Calculated properties

With r2SCAN+D3(BJ), we obtain for C7H4BrNS (space group P21) a ΔHf of 0.02 eV atom⁻¹.
Calculations on Pb4Hf3RuO12 (space group #123) with DFT (PBEsol) yield a volume of 13.4 Å³/atom.
Calculations on ilmenite-type MgSnO3 with DFT (r2SCAN) yield an elastic tensor component C33 of 249.7 GPa, an elastic tensor component C44 of 78.30 GPa, a ν_VRH of 0.275, a polycrystalline P-wave velocity of 7.015 km s⁻¹, a polycrystalline transverse sound velocity of 3.908 km s⁻¹ and a θD^el of 577.6 K.
With DFT-LDA, we obtain for AlGaNAs (space group #25) (Pmm2 configuration, 22% heteroatomic pairs) (remark: doubtful: it includes the strain energy of another functional's geometry) an energy relative to the Pmm2 ordering with 44% unlike pairs of 2.236 meV per atom.
Calculations on Sn2Ge3Se5 (space group Immm) (+3% biaxial strain in the (001) plane) with DFT (r2SCAN) yield a longest center-to-vertex distance in the Ge coordination polyhedron of 2.986 Å and a relative change in the (001) interplanar spacing of -1.760 %.
Calculations on B3P2As (space group #156) with GW (G0W0@r2SCAN) yield a calculated band gap of 1.87 eV.
Calculations on AuHgGa2 (space group #63) with PET-OMat-S (machine-learned potential) yield a bulk modulus B of 55 GPa.
With DFT (PBEsol), we obtain for TiNbAs (space group #129) a bulk modulus B of 163 GPa.
Calculations on Hg5Cd2Te7 (space group R-3m) with BEEF-vdW (remark: doubtful: it includes the strain energy of another functional's geometry) yield a ΔHf of 0.00 eV atom⁻¹.
With hybrid DFT (HSE06), we obtain for Zn3TlInSe6 (space group #146) a ΔHf of -0.66 eV atom⁻¹.
With hybrid DFT (HSE06), we obtain for TiV4Mo (space group F-43m) a ΔHf of -0.03 eV atom⁻¹.
Calculations on SiO2 (space group #19) (+2% (010) biaxial strain, out-of-plane dimension fixed) with DFT (r2SCAN) yield an electron effective mass of 0.55 m_e. In the lab, SiO2 (amorphous) shows an electron mass of 0.5 m_e (film, tunnelling effective mass, thermally grown thin oxide, Fowler-Nordheim tunnelling).
Calculations on CaMgPt4 (space group #216) with r2SCAN-L yield a volume of 18.3 Å³/atom.
Calculations on CoPdPt (space group #44) with DFT (PBEsol) yield a calculated density of 14.74 g/cm^3, an average distance from each atom to its closest neighbor of 2.625 Å, a lattice parameter a of 2.686 Å, a b lattice parameter of 3.721 Å, a cell parameter along the c axis of 8.125 Å and an average distance from the Pt site to its 12 nearest neighbors of 2.677 Å.
Calculations on Mn2MoN (space group #160) (biaxial ε∥ = +1%, (11-20) plane) with DFT (r2SCAN) (remark: doubtful) yield a volume of 11.5 Å³/atom.
Calculations on C3H6O (space group P21/c) with HSE06+D3(BJ) (remark: doubtful: it includes the strain energy of another functional's geometry) yield a ΔHf of -0.31 eV atom⁻¹.